Simulation summary

Calculations on a (10-10)-oriented AuAg surface (space group No. 166) (4.2 Å thick) with WC (remark: doubtful: it includes the strain energy of another functional's geometry) yield a surface energy γ of 1.08 J m⁻².
Calculations on a (100)-oriented bismuth oxyselenide surface (space group No. 139) (7.7 Å thick) with SevenNet-l3i5+D3(BJ) (machine-learned potential) yield a surface energy γ of 0.80 J m⁻².
With DFT-LDA, we obtain for the (010) surface of Cd2SiO4 (space group Pbam) (14.6 Å film) a surface energy γ of 1.51 J m⁻².
Calculations on a (11-20)-oriented CdHgTe2 surface (space group No. 160) (9.2 Å thick) with r2SCAN meta-GGA (remark: doubtful: it includes the strain energy of another functional's geometry) yield a surface energy γ of 0.20 J m⁻².
With DFT (PBEsol), we obtain for a (11-20)-oriented CdZnO2 surface (space group No. 160) (6.9 Å thick) (remark: doubtful: it includes the strain energy of another functional's geometry) a surface energy γ of 0.72 J m⁻².
With r2SCAN meta-GGA, we obtain for a (110)-oriented half-Heusler YNiBi surface (6.8 Å thick) a surface energy γ of 1.22 J m⁻².
Calculations on a (010)-oriented IrPtSi2 surface (space group No. 26) (18.2 Å thick) with DFT-LDA (remark: doubtful: it includes the strain energy of another functional's geometry) yield a surface energy γ of 2.64 J m⁻².
Calculations on a (100)-oriented BaSrBi surface (space group No. 44) (10.3 Å thick) with PW91 (remark: doubtful: it includes the strain energy of another functional's geometry) yield a surface energy γ of 0.33 J m⁻².
With DFT-LDA, we obtain for a (100)-oriented RuNiGe2 surface (space group No. 4) (9.5 Å thick) (remark: doubtful: it includes the strain energy of another functional's geometry) a surface energy γ of 1.94 J m⁻².
With r2SCAN meta-GGA, we obtain for a (100)-oriented bct indium metal surface (15.4 Å thick) a surface energy γ of 0.42 J m⁻². In the lab, In (I4/mmm) shows a mean surface energy of 0.63 J/m² (generally measured just below melting point).
With r2SCAN meta-GGA, we obtain for a (100)-oriented Rh3Co2Al5 surface (space group No. 12) (12.0 Å thick) (remark: doubtful: it includes the strain energy of another functional's geometry) a surface energy γ of 2.42 J m⁻².
With r2SCAN meta-GGA, we obtain for a (10-10)-oriented HfNi2Sb surface (space group No. 194) (3.6 Å thick) a surface energy γ of 2.33 J m⁻².
Calculations on the (001) surface of YGaO3 (space group C2/m) (18.1 Å film) with DFT (PBEsol) yield a surface energy γ of 1.56 J m⁻².
Calculations on a (010)-oriented PtPdSe4 surface (space group No. 14) (8.9 Å thick) with DFT (PBEsol) yield a surface energy γ of 0.60 J m⁻².
Calculations on a (10-10)-oriented Ti2CN surface (space group No. 164) (7.8 Å thick) with PET-MAD-S 1.6 (machine-learned potential) yield a surface energy γ of 2.71 J m⁻².
Calculations on the (001) surface of CoAl5 (space group P2/m) (6.5 Å film) with PET-OMat-S (machine-learned potential) yield a surface energy γ of 0.85 J m⁻².
With DFT (PBEsol), we obtain for a (100)-oriented digallium pentatelluride surface (space group No. 87) (11.8 Å thick) a surface energy γ of 0.25 J m⁻².
With MACE-MPA-0 (machine-learned potential), we obtain for the (110) surface of zinc-blende GaP (space group F-43m) (7.7 Å film) a surface energy γ of 0.72 J m⁻². In experiments on the (110) surface of GaP (F-43m), the surface energy is 1.5 J/m² (single crystal, (110) face, indentation bend fracture).
Calculations on a (001)-oriented bcc elemental iron surface (space group No. 229) (5.7 Å thick) with DFT-LDA (remark: doubtful: it includes the strain energy of another functional's geometry) yield a surface energy γ of 3.46 J m⁻². Experimentally, Fe (Im-3m) has a mean surface energy of 2.1 J/m² (generally measured just below the melting point).
With MACE-MPA-0 (machine-learned potential), we obtain for a (111)-oriented dimagnesium silicide surface (space group No. 225) (18.3 Å thick) a surface energy γ of 0.65 J m⁻².
Calculations on a (100)-oriented Pd2GeSi surface (space group No. 31) (7.0 Å thick) with DFT (PBEsol) (remark: doubtful: it includes the strain energy of another functional's geometry) yield a surface energy γ of 1.37 J m⁻².
Calculations on the (010) surface of AlInGa4As6 (space group Cm) (6.1 Å film) with PET-OMAD-S (machine-learned potential) yield a surface energy γ of 0.63 J m⁻².
With DFT-LDA, we obtain for a (010)-oriented Pb4SnSe5 surface (space group No. 166) (6.4 Å thick) a surface energy γ of 0.63 J m⁻².
With r2SCAN meta-GGA, we obtain for the (10-11) surface of AgAl (space group R-3m) (7.7 Å film) (remark: doubtful: it includes the strain energy of another functional's geometry) a surface energy γ of 0.92 J m⁻².